compound	symmetry	system	theory	remark	formation energy per atom [eV/atom]	measured
WAlGe	I4mm, tetragonal	-	SCAN	-	0.0	-
IrNiGe2Si2	R-3m	-	r2SCAN-L	doubtful: it includes the strain energy of another functional's geometry	-0.2	-
NbMoCo₆	P6̄m2, hexagonal	-	LAK	doubtful: it includes the strain energy of another functional's geometry	0.3	-
Mg₂Cd₃ZnO₆	P2/m, monoclinic	-	revTPSS	doubtful: it includes the strain energy of another functional's geometry	-1.6	-
CSi5	C222	-	MACE-MPA-0 (machine-learned potential)	-	0.2	-
MgCdZnS₃	P6₃mc, hexagonal	-	DFT (PBEsol)	-	-0.9	-
Ga3AlBSb5	R3m	-	r2SCAN+SOC	-	0.0	-
CdZnSeTe	R3m, rhombohedral	-	PET-OMat-S+D3(BJ) (machine-learned potential)	-	-0.4	-
Sc₄SbTe₃S	Cm, monoclinic	-	GAM	doubtful: it includes the strain energy of another functional's geometry	-0.8	-
La₄PtPS₂	P2/m, monoclinic	-	HSE06 hybrid DFT	-	-1.9	-
Cd₃BeS₂Te₂	Pm, monoclinic	-	DFT (PBEsol)	-	-0.5	-
Ti₃SbO₂	P3̄m1, trigonal	-	MACE-MPA-0 (machine-learned potential)	-	-1.7	-
In₃Ga₂As₂Sb₃	R3m, rhombohedral	-	SevenNet-l3i5 (machine-learned potential)	-	-0.1	-
Hf₂Ga₃	Cmcm, orthorhombic	-	r2SCAN meta-GGA	-	-0.5	-
CaCo₂Sn₂	I4/mmm, tetragonal	-	HSE06 hybrid DFT	-	0.1	-
C₆H₄F₄Br₂P₂	P1̄, triclinic	-	r2SCAN+D3(BJ)	-	-0.5	-
BaMn₃O₆	C2/m, monoclinic	-	PBE+U	-	-2.2	-
SrMoO₄	I4₁/amd, tetragonal	-	r2SCAN meta-GGA	-	-2.8	SrMoO4 (I41/a): formation enthalpy -369.8 kcal/mol (298 K)
NiCo₃Al₄	P4/mmm, tetragonal	-	RPA@r2SCAN	-	-0.5	-
NbW₅Mo₆	Immm, orthorhombic	-	HSE06 hybrid DFT	doubtful: it includes the strain energy of another functional's geometry	-0.1	-
ScTiN₂	P4/mmm, tetragonal	-	WC	doubtful: it includes the strain energy of another functional's geometry	-2.2	-
HfZrPd₆	P4/mmm, tetragonal	-	r2SCAN meta-GGA	-	-0.9	-
Heusler ScPt₂Al	-	-	r2SCAN+SOC	-	-1.2	-
Mg₄Zn₃O₇	R3̄m, rhombohedral	R3̄m configuration, 14% heteroatomic pairs	BLYP	-	-2.3	-